## YbCoO3 (Pnma), (100) surface, 10.8 Å film
HSE06 results
remark: 4f levels left out
EA: 4.09 eV

## Mo3Re2S10 (Cm), sheet, 1 layer
r²SCAN+D3(BJ) results
EA: 4.37 eV

## InAl3Sb4 (Cm), (010) surface, 4.4 Å film
PBEsol results
EA: 3.78 eV

## Ca₂MoO₅ (C2, #5), (100) surface plane, 12.9 Å film
HSE06 results
EA: 2.11 eV

## LaZnPO (P4/nmm, #129), (100) surface plane, 6.0 Å film
PBEsol results
EA: 3.22 eV

## Ca2MgS3 (P-3m1), (10-10) surface, 10.1 Å film
HSE06 results
EA: 2.98 eV

## BaAlSnH (P3m1), (11-20) surface, 11.4 Å film
mTASK results
EA: 2.30 eV

## MgPSe₃, S atom occupying a Se lattice site in a sheet, 1 in 24
r2SCAN results
EA: 3.77 eV

## BiF₃ (Pnma, #62), (100) surface plane, 9.8 Å film
r2SCAN results
EA: 2.75 eV

## Ag₂TlAsS₄ (I222, #23), (010) surface plane, 16.9 Å film
r2SCAN results
remark: doubtful: the cells may differ in a second way, such as a distortion that only some of them made, so their differences needn't come from the stated change
EA: 4.25 eV

## Li₄SrAs₂ (R3̄m, #166), (112̄0) surface plane, 4.4 Å film
HISS results
EA: 2.06 eV

## Hf₄ZrSe₁₀ (C2/m, #12), 2D sheet, 2 layers
HSE06+D3 results
EA: 4.91 eV

## MgLa₂O₄ (Cmce, #64), (110) surface plane, 7.5 Å film
PBEsol results
EA: 1.53 eV

## HgGeSe (Pmn2₁, #31), (100) surface plane, 9.7 Å film
HLE17 results
EA: 4.91 eV

## LuSbI₆ (C2, #5), 2D sheet, 2 layers
r²SCAN+D3(BJ) results
EA: 3.51 eV

## Sb₆STe₈, 2D sheet
PBEsol results
remark: doubtful
EA: 4.46 eV